1. beta-PdZn (P4/mmm), r2SCAN-relaxed structure: r²SCAN average Fermi velocity 12.3 ×10⁵ m/s